Computed values

Calculations on Zr3NiIrCuAl3 [P-6] with r2SCAN meta-GGA yield a real dielectric function ε1(633 nm) of -1.6 and an imaginary part of the relative permittivity at 633 nm of 27.
With r2SCAN+rVV10, we obtain for KSrPTe4 [P21/m] a ⟨V_Bader⟩(K) of 23.1 Å3, a ⟨V_Bader⟩(Sr) of 20.9 Å3, a ⟨V_Bader⟩(P) of 19.6 Å3 and a ⟨V_Bader⟩(Te) of 47.4 Å3.
With r2SCAN meta-GGA, we obtain for the Sc-Ni-In compound ScNi5In7 [Imm2] a 3d-projected electron count per Sc site in the occupied bands of 1.9, a normalized first moment of the occupied Sc 3d projected density of states about EF of -1.78 eV, a 3d-projected electron count per Ni site in the occupied bands of 8.9, a normalized first moment of the occupied Ni 3d projected density of states about EF of -1.67 eV, a 5s-projected electron count per In site in the occupied bands of 1.1 and a normalized first moment of the occupied In 5s projected density of states about EF of -6.11 eV.
With r2SCAN meta-GGA, we obtain for the La-Ni-Ag compound La3Ni7Ag2 [R-3m] a 5d-projected electron count per La site in the occupied bands of 2.5, a normalized first moment of the occupied La 5d projected density of states about EF of -2.68 eV, a 4f-projected electron count per La site in the occupied bands of 0.2, a normalized first moment of the occupied La 4f projected density of states about EF of -1.86 eV, a 3d-projected electron count per Ni site in the occupied bands of 8.9 and a normalized first moment of the occupied Ni 3d projected density of states about EF of -1.70 eV.